Computed values

ZrHg6Zn (Fm-3m, #225) by DFT (r2SCAN) -> net magnetic moment μ 0.0 Bohr magnetons per atom
Cs2O2 (Immm) by r2SCAN+rVV10 -> net magnetic moment μ 0.0 Bohr magnetons per atom
Rb2UZrO6 (Fm-3m, #225) by DFT-LDA -> net magnetic moment μ 0.0 Bohr magnetons per atom
LuScS2 (I41/amd, #141) by DFT (r2SCAN) -> net magnetic moment μ 0.0 Bohr magnetons per atom
Na3BiO4 (P2/c, #13) by r2SCAN+rVV10 -> net magnetic moment μ 0.0 Bohr magnetons per atom
La3Bi3Te2 (I4/mmm, #139) by DFT (r2SCAN) -> net magnetic moment μ 0.0 Bohr magnetons per atom
GaSbO4 (Pmc21, #26) by hybrid DFT (HSE06) -> net magnetic moment μ 0.0 Bohr magnetons per atom
NaLi2VO4 (Pmn21, #31) by r2SCAN+rVV10 -> net magnetic moment μ 0.0 Bohr magnetons per atom